## slab model of the monoclinic ZrO2 (-111) surface (P21/c, free-standing, 6 cation layers), Lu-doped at the slab center, 2 Lu on Zr sites and 1 oxygen vacancy per 44 Å², unpassivated
LDA on r²SCAN+rVV10 geometries results
remark: not checked against measurements
solution energy of Lu taking up bixbyite Lu2O3 and giving off monoclinic ZrO2: 0.699 eV per Lu
absolute change in vacuum-level offset upon doping: 0.02 eV

## hafnium nitride HfN (#225), dissolved Sc, element-rich limits at μi = μi(pure element) or where a vacancy formation energy reaches zero, other compounds neglected
PBEsol on r²SCAN geometries results
remark: the same calculation in r2SCAN missed its lab check
equilibrium Ea for Hf-vacancy-assisted diffusion from the ground-state site, Hf-rich: 6.72 eV
equilibrium activation energy Q for diffusion via Hf vacancies in the N-rich limit, measured from its lowest-energy site: 4.82 eV

## α-cristobalite SiO2(101) surface with 4.9 single silanol groups/nm², reaction O-Ti(OtBu)3* + H2O → O-Ti(OH)(OtBu)2* + tBuOH (co-reactant's ligand exchange; following O-H* + Ti(OtBu)4 → O-Ti(OtBu)3* + tBuOH; the grafted Ti is bonded to one O of the surface), 1.63 nm² surface cell
r²SCAN+rVV10 results
remark: this method missed its lab check on barriers; a higher saddle may lie on the way
activation energy from the adsorbed state: 0.51 eV
barrier height measured from the separated reactants: -0.26 eV
reverse activation energy relative to the adsorbed products: 0.18 eV
overall kinetic barrier (largest E_later − E_earlier over all pairs of states, counting desorption): 1.02 eV

## gaseous SiCl(OSiH3), name: chloro(siloxo)silicon
binary-encounter-Bethe (BEB) theory on G0W0 levels//ωB97X-D3(BJ) results
remark: not checked against measurements
rate coefficient for ionization by electron impact (Maxwell–Boltzmann distribution, k_BT_e = 2 eV): 2.8e-16 m³/s
rate coefficient for ionization by electron impact (Maxwell–Boltzmann distribution, k_BT_e = 3 eV): 2.5e-15 m³/s
rate coefficient for ionization by electron impact (Maxwell–Boltzmann distribution, k_BT_e = 5 eV): 1.7e-14 m³/s
rate coefficient for ionization by electron impact (Maxwell–Boltzmann distribution, k_BT_e = 10 eV): 8.9e-14 m³/s

## penetration of atomic boron into the silicon-terminated (111) surface of NiSi2, 2.0 B nm⁻², initial state: lowest-energy site ≤ 2.58 Å deep, final state: lowest-energy site 2.58–5.16 Å deep
r²SCAN+rVV10 + harmonic transition-state theory on rescaled rev-vdW-DF2 geometries and vibrations results
remark: not checked against measurements; a host atom moved far off its site; metastable, as a structure with a displaced host atom lies lower; a lower minimum on the outer side makes the barrier from there higher; the saddle leads to a state with a displaced host atom
log₁₀[k(200 °C)/s⁻¹]: 1.8
log₁₀[k(300 °C)/s⁻¹]: 3.7
log₁₀[k(400 °C)/s⁻¹]: 5.1

## zinc sulfide ZnS (#216), Mg on Zn's site at the Zn core of the 30° Shockley partial, Burgers vector 1/6⟨112⟩, line along ⟨110⟩, glide plane (111), core structure: glide set, unreconstructed, one defect per 15.2 Å of line
r2SCAN meta-GGA results
nearest-neighbour distance of Mg in the bulk, charge state 0: 2.42 Å
Löwdin atomic charge on Mg in the bulk (q = 0): 1.45 e
relaxation volume in the bulk, charge state 0: 5.9 Å^3

## β-N4Si3 (#176), defect pair of a vacant N site and C at the N position, N sites: CN = 3 to Si, d_avg = 1.73 Å, and CN = 3 to Si, d_avg = 1.74 Å, M = 1 μB (q = -1), 0 μB (q = -2), metastable at q = -2
HISS results
remark: the pair isn't bound at some charges; this method missed its lab check
(-/2-) charge transition level above the VBM: 4.49 eV
(-/2-) charge transition level below the CBM: 2.14 eV

## adsorbate-free Rh(111), band of the antisymmetric Mo-F stretch of F bonded to Mo and Rh (the higher in wavenumber of 2 such; one mode per cell) at the reacting site after the step MoF6 → MoF5* + F*, 1.0 nm² supercell
DFT (PBEsol) results
remark: such values missed their lab check in r2SCAN+rVV10; the product may have lower forms
band position (harmonic approximation): 505 1/cm